## monoclinic AlGa<sub>2</sub>AsTe<sub>3</sub> (Cm), neutral Al-site vacancy
r²SCAN results
vacancy-induced change in total magnetic moment: 0.00 Bohr magnetons

## orthorhombic Hg<sub>2</sub>MgSe<sub>2</sub>S (Cmc2<sub>1</sub>)
r2SCAN+rVV10 results
static dielectric constant: 14.1

## monoclinic Sr<sub>2</sub>P<sub>2</sub>S<sub>6</sub> (P2<sub>1</sub>/c)
DD-r2SCANH with spin-orbit coupling results
DD-r²SCANH E<sub>g</sub>(min. direct) − E<sub>g</sub>(fundamental): 0.00 eV

## monoclinic RuBiO<sub>4</sub> (P2<sub>1</sub>/c)
r²SCAN results
crystallographic density D<sub>x</sub>: 8.21 g cm⁻³
energy relative to the most stable decomposition products: -19 meV/atom
E<sub>coh</sub> per atom: 4.52 eV per atom

## monoclinic RuBi<sub>8</sub>Sb<sub>3</sub>S<sub>16</sub>Br<sub>4</sub> (C2/m)
r2SCAN+rVV10 results
net magnetic moment μ: 0.00 μB per atom

## monoclinic IrYO<sub>4</sub> (P2<sub>1</sub>/c)
r²SCAN results
crystallographic density D<sub>x</sub>: 8.28 g cm⁻³
energy relative to the most stable decomposition products: 117 meV/atom
E<sub>coh</sub> per atom: 5.77 eV per atom

## hexagonal Al<sub>3</sub>TcZr<sub>2</sub> (P6<sub>3</sub>/mmc)
r²SCAN results
E<sub>f</sub>: -0.61 eV per atom

## Ni2ZrTe3 (P21/m)
r2SCAN+rVV10 results
E<sub>f</sub>: -0.59 eV per atom

## monoclinic Ta<sub>3</sub>YN<sub>6</sub> (P2<sub>1</sub>/m), Na interstitial
r²SCAN results
remark: may include the filling of a band, with the framework broken
binding energy E<sub>b</sub> of one inserted Na atom: -2.79 eV

## cubic Zr<sub>7</sub>MnBa<sub>8</sub>O<sub>24</sub> (Pm-3m)
r2SCAN0 results
site magnetic moment (max.): 2.81 Bohr magnetons
spontaneous magnetization: 0.00 T

## rhombohedral V<sub>3</sub>TiO<sub>6</sub> (R3)
r²SCAN results
incompressibility: 220 GPa

## Cd7ZnTe8 (F-43m), interstitial As
r2SCAN+rVV10, against HSE06's band edges results
defect donor level below the conduction band edge: 0.70 eV
acceptor level above the VBM: 1.09 eV
ionization energy of the deepest defect level, measured from the nearer band edge: 0.70 eV

## tetragonal GaAgO<sub>2</sub> (I-42d)
r²SCAN results
E<sub>f</sub>: -1.33 eV per atom

## orthorhombic Sn<sub>4</sub>Mg<sub>4</sub>Ca<sub>3</sub> (Immm)
r2SCAN+rVV10 results
calculated energy band gap: 0.00 eV

## cubic Ni<sub>3</sub>Mo<sub>3</sub>N (Fd-3m)
r2SCAN+rVV10 results
crystallographic density D<sub>x</sub>: 9.74 g cm⁻³
energy relative to the most stable decomposition products: 35 meV/atom
E<sub>coh</sub> per atom: 5.58 eV per atom
electronic density of states at the Fermi level N(E<sub>F</sub>): 0.82 per eV per atom

## (100)-oriented monoclinic CdCu<sub>2</sub>SiSe<sub>2</sub>S<sub>2</sub> surface (C2)
the study of adsorption in HSE06+D4 (starting from r2SCAN's structures) results
HSE06+D4 adsorption energy of hydrogen: 1.41 eV